Relaxed structures from a DFT study of these cases:
- the reaction Zn* + NMe3(g) → Zn(NMe3)* at a top Zn atom (originally bonded to 5 F) on ZnF2(110)
- the reaction Zn(NMe3)* + 2 F* → Zn vacancy + ZnF2(NMe3)(g) at a top Zn atom (originally bonded to 5 F) on ZnF2(110)
- the reaction Zn* + 2 F* → Zn vacancy + ZnF2(g) at a top Zn atom (originally bonded to 5 F) on ZnF2(110)
- the reaction Zn* + 2 F* + NMe3(g) → Zn vacancy + ZnF2(NMe3)(g) at a top Zn atom (originally bonded to 5 F) on ZnF2(110)
- the vacancy left by removing a top Zn atom (originally bonded to 5 F) and 2 F on ZnF2(110)
- the etch reaction ZnF2(s) + NMe3(g) → ZnF2(NMe3)(g) of bulk ZnF2 (P42/mnm)
- a top Zn atom (originally bonded to 5 F) carrying 1 NMe3 on ZnF2(110)

They can include metastable forms and reference structures, such as a clean host or a free molecule. Learned potentials proposed many of the starting structures, and made any amorphous part.

A slab (C3F96H9NZn48), relaxed in r2SCAN+rVV10 with the first 40 atoms held:
157
Lattice="13.2354 0 0 6.6177 12.4841 0 0 0 30" pbc="T T F"
F 0.038 0 6
F 6.654 0 6
F 6.655 3.121 6
F 13.273 3.121 6
F 6.655 6.242 6
F 13.272 6.242 6
F 6.656 9.364 6
F 13.272 9.363 6
F 4.474 1.561 6.997
F 11.092 1.561 6.997
F 4.474 4.682 6.997
F 11.091 4.682 6.997
F 4.474 7.803 6.997
F 11.091 7.803 6.997
F 11.091 10.924 6.997
F 17.709 10.924 6.997
Zn 6.56 1.561 7.133
Zn 13.178 1.561 7.133
Zn 6.56 4.682 7.133
Zn 13.178 4.682 7.133
Zn 6.56 7.803 7.133
Zn 13.178 7.803 7.133
Zn 6.56 10.924 7.133
Zn 13.178 10.924 7.133
F 2.024 1.561 7.246
F 8.642 1.561 7.245
F 8.642 4.682 7.246
F 15.259 4.682 7.246
F 8.642 7.803 7.246
F 15.259 7.803 7.245
F 8.642 10.924 7.246
F 15.259 10.924 7.246
Zn 3.267 0 7.312
Zn 9.885 0 7.311
Zn 3.267 3.121 7.311
Zn 9.884 3.121 7.311
Zn 9.884 6.242 7.312
Zn 16.502 6.242 7.311
Zn 9.884 9.363 7.312
Zn 16.502 9.363 7.311
F 6.456 0 8.559
F 13.073 0.001 8.559
F 6.461 3.124 8.558
F 13.078 3.122 8.555
F 6.458 6.243 8.558
F 13.075 6.243 8.554
F 6.461 9.361 8.558
F 13.078 9.363 8.555
F 10.034 0.002 9.259
F 3.41 3.116 9.262
F 10.023 3.165 9.271
F 3.413 6.243 9.262
F 10.015 6.243 9.297
F 10.023 9.32 9.271
F 16.646 9.369 9.262
F 10.034 12.483 9.259
F 1.325 1.553 10.429
F 7.937 1.554 10.423
F 14.562 4.678 10.423
F 14.562 7.808 10.424
F 7.937 10.931 10.423
F 14.56 10.932 10.429
Zn 9.929 1.577 10.517
Zn 13.238 3.118 10.546
Zn 3.313 4.678 10.55
F 7.943 4.686 10.464
Zn 6.618 6.243 10.546
Zn 13.237 6.243 10.54
F 7.943 7.799 10.465
Zn 13.238 9.367 10.546
Zn 9.929 10.908 10.517
Zn 6.616 0.001 10.563
Zn 13.234 0 10.563
Zn 3.311 1.554 10.554
Zn 6.627 3.12 10.552
Zn 16.548 7.807 10.55
Zn 6.627 9.365 10.551
Zn 16.546 10.931 10.555
F 5.297 1.56 10.681
F 11.918 1.562 10.678
F 5.297 4.675 10.676
Zn 9.93 4.727 10.653
F 11.925 4.681 10.698
F 5.297 7.81 10.677
Zn 9.93 7.757 10.654
F 11.924 7.804 10.699
F 11.918 10.923 10.678
F 18.532 10.925 10.682
F 9.834 0.014 11.84
F 3.204 3.115 11.845
F 9.813 3.093 11.835
F 16.449 6.243 11.841
F 9.812 9.392 11.835
F 16.44 9.37 11.846
F 9.834 12.471 11.84
F 9.858 6.242 12.008
F 13.433 3.095 12.547
F 6.753 6.242 12.539
F 13.452 6.242 12.53
F 13.433 9.39 12.547
F 0.158 0 12.571
F 6.776 0.001 12.571
F 6.767 3.097 12.555
F 6.767 9.388 12.556
Zn 3.361 0 13.785
Zn 9.977 0 13.785
Zn 3.346 3.117 13.793
Zn 9.974 3.111 13.772
F 11.255 4.619 13.786
F 4.597 4.664 13.841
Zn 3.379 6.242 13.786
F 4.598 7.821 13.841
F 11.255 7.865 13.786
Zn 9.975 9.373 13.773
Zn 16.584 9.367 13.793
F 4.6 1.561 13.884
F 11.225 1.554 13.888
Zn 6.683 4.672 13.931
Zn 13.309 4.669 13.907
Zn 6.683 7.812 13.931
Zn 13.31 7.815 13.907
F 11.226 10.93 13.888
F 17.835 10.924 13.885
Zn 6.683 1.561 13.999
Zn 13.301 1.557 13.994
Zn 6.684 10.923 13.999
Zn 13.301 10.927 13.995
F 8.769 1.547 14.136
F 2.149 1.557 14.129
F 8.743 4.619 14.099
F 15.39 4.689 14.125
F 15.391 7.795 14.125
F 8.743 7.865 14.1
F 8.769 10.937 14.136
F 15.385 10.927 14.129
Zn 10.04 6.242 14.153
F 6.591 0 15.141
F 13.21 0 15.141
F 6.589 3.136 15.126
F 13.226 3.141 15.116
F 6.48 6.242 15.064
F 13.207 6.243 15.065
F 6.589 9.348 15.127
F 13.226 9.343 15.116
N 10.138 6.241 16.251
H 10.318 4.147 16.413
H 11.868 5.027 16.367
H 11.855 7.474 16.363
H 10.294 8.335 16.416
H 8.238 5.349 16.508
H 8.23 7.116 16.511
C 10.85 5.041 16.742
C 10.838 7.447 16.742
C 8.778 6.234 16.834
H 10.862 5.044 17.838
H 10.854 7.442 17.838
H 8.855 6.232 17.927

A slab (C3F96H9NZn48), relaxed in r2SCAN+rVV10 with the first 40 atoms held:
157
Lattice="13.2354 0 0 6.6177 12.4841 0 0 0 30" pbc="T T F"
F 0.038 0 6
F 6.654 0 6
F 6.655 3.121 6
F 13.273 3.121 6
F 6.655 6.242 6
F 13.272 6.242 6
F 6.656 9.364 6
F 13.272 9.363 6
F 4.474 1.561 6.997
F 11.092 1.561 6.997
F 4.474 4.682 6.997
F 11.091 4.682 6.997
F 4.474 7.803 6.997
F 11.091 7.803 6.997
F 11.091 10.924 6.997
F 17.709 10.924 6.997
Zn 6.56 1.561 7.133
Zn 13.178 1.561 7.133
Zn 6.56 4.682 7.133
Zn 13.178 4.682 7.133
Zn 6.56 7.803 7.133
Zn 13.178 7.803 7.133
Zn 6.56 10.924 7.133
Zn 13.178 10.924 7.133
F 2.024 1.561 7.246
F 8.642 1.561 7.245
F 8.642 4.682 7.246
F 15.259 4.682 7.246
F 8.642 7.803 7.246
F 15.259 7.803 7.245
F 8.642 10.924 7.246
F 15.259 10.924 7.246
Zn 3.267 0 7.312
Zn 9.885 0 7.311
Zn 3.267 3.121 7.311
Zn 9.884 3.121 7.311
Zn 9.884 6.242 7.312
Zn 16.502 6.242 7.311
Zn 9.884 9.363 7.312
Zn 16.502 9.363 7.311
F 6.473 0.001 8.56
F 13.09 0 8.56
F 6.47 3.125 8.557
F 13.088 3.122 8.558
F 6.469 6.243 8.557
F 13.086 6.243 8.558
F 6.47 9.36 8.558
F 13.088 9.364 8.557
F 3.387 0 9.26
F 10.004 0.001 9.26
F 3.382 3.115 9.264
F 9.992 3.166 9.272
F 3.383 6.243 9.264
F 9.98 6.243 9.297
F 9.992 9.319 9.272
F 16.618 9.37 9.264
F 1.316 1.562 10.469
F 7.931 1.561 10.458
Zn 9.923 1.576 10.517
F 7.926 4.687 10.515
F 14.547 4.679 10.467
Zn 6.594 6.243 10.544
F 7.926 7.798 10.516
F 14.547 7.807 10.468
Zn 6.606 9.368 10.55
F 7.93 10.924 10.459
Zn 9.923 10.909 10.517
F 14.551 10.923 10.469
Zn 6.613 0.001 10.567
Zn 13.23 0.001 10.567
Zn 3.302 1.554 10.558
F 5.286 1.551 10.649
F 11.911 1.555 10.648
Zn 6.606 3.117 10.551
Zn 13.218 3.12 10.554
Zn 3.295 4.678 10.552
F 5.279 4.672 10.639
Zn 13.214 6.243 10.551
F 5.279 7.813 10.64
Zn 16.531 7.807 10.553
Zn 13.218 9.366 10.555
F 11.911 10.931 10.648
Zn 16.537 10.93 10.559
F 18.521 10.935 10.65
Zn 9.914 4.728 10.657
F 11.907 4.679 10.665
Zn 9.914 7.756 10.658
F 11.907 7.807 10.666
F 9.845 0.014 11.845
F 9.875 3.09 11.839
F 16.469 6.243 11.849
F 9.875 9.395 11.839
F 9.845 12.471 11.845
F 3.239 3.117 11.853
F 16.474 9.369 11.854
F 9.91 6.242 12.012
F 6.62 6.242 12.539
F 13.334 6.242 12.546
F 0.117 0.002 12.578
F 6.734 0 12.578
F 6.666 3.082 12.554
F 13.335 3.108 12.564
F 6.665 9.403 12.554
F 13.335 9.377 12.564
Zn 3.335 0 13.791
Zn 9.952 0.001 13.792
Zn 3.348 3.116 13.803
Zn 9.968 3.112 13.78
Zn 16.542 6.242 13.798
Zn 9.969 9.373 13.78
Zn 16.586 9.369 13.802
F 11.204 1.545 13.932
F 4.58 1.557 13.939
F 8.684 4.609 13.898
Zn 6.641 4.672 13.917
Zn 13.267 4.67 13.947
Zn 6.641 7.814 13.916
Zn 13.268 7.815 13.948
F 8.684 7.876 13.895
F 11.205 10.939 13.933
F 17.815 10.928 13.94
Zn 6.663 1.562 14.007
Zn 13.28 1.557 14.007
F 11.199 4.638 14.008
F 4.57 4.694 13.952
F 4.571 7.791 13.95
F 11.199 7.847 14.007
Zn 6.663 10.923 14.008
Zn 13.28 10.928 14.007
F 2.126 1.559 14.094
F 8.745 1.558 14.111
F 15.358 4.659 14.053
F 15.359 7.826 14.054
F 8.746 10.927 14.11
F 15.361 10.926 14.094
Zn 9.895 6.242 14.177
F 6.601 3.145 15.131
F 13.229 3.129 15.14
F 6.665 6.244 15.09
F 13.376 6.242 15.08
F 6.602 9.339 15.132
F 13.23 9.356 15.141
F 6.606 0.005 15.153
F 19.841 12.48 15.153
N 9.793 6.245 16.281
H 9.601 4.15 16.449
H 8.057 5.039 16.399
H 8.072 7.473 16.394
H 9.628 8.341 16.442
H 11.69 5.351 16.547
H 11.7 7.117 16.546
C 9.075 5.049 16.775
C 9.09 7.451 16.77
C 11.15 6.237 16.87
H 9.063 5.058 17.871
H 9.076 7.446 17.866
H 11.069 6.238 17.962
